Calculated properties

Q: What does r2SCAN+rVV10 give for Se-Ge-Te glass (28 at.% Ge and 17 at.% Te, balance Se) (remark: a learned potential made the glass)?
A: The density is 4.45 g/cm³.

Q: What does r2SCAN+rVV10 give for amorphous Ge38Te62 (remark: a learned potential made the glass)?
A: The density is 5.41 g/cm³.

Q: What does r2SCAN+rVV10 give for amorphous Bi63Al24Zn13 oxide (remark: a learned potential made the glass)?
A: The density is 7.32 g/cm³.

Task: estimate the r2SCAN+rVV10 result for HfZrYON glass (15.6 at.% Hf, 12.4 at.% Zr, 7.4 at.% Y, 59.4 at.% O and 5.2 at.% N) (remark: a learned potential made the glass).
Answer: density 7.24 g/cm³

Task: estimate the a learned potential result for SiTaAlON glass (26.4 at.% Si, 5.1 at.% Ta, 4.7 at.% Al, 46.6 at.% O and 17.2 at.% N).
Answer: density 3.389 g/cm³, number density 73.652 atoms/nm³ and mean coordination of the cations 4.155

Q: What does a learned potential give for amorphous Ge37Te63?
A: The density is 5.353 g/cm³, the number density is 30.052 atoms/nm³ and the mean coordination is 2.878.

Q: What does r2SCAN give for amorphous Co75B25 (remark: a learned potential made the glass)?
A: The density is 8.223 g/cm³, the mean coordination is 12.11, the mean bond length is 2.374 Å and the formation energy is 0.020 eV/atom.

Q: What does r2SCAN+rVV10 give for lead tellurium oxide glass (Pb0.5Te0.5O1.5) (remark: a learned potential made the glass)?
A: The density is 7.00 g/cm³.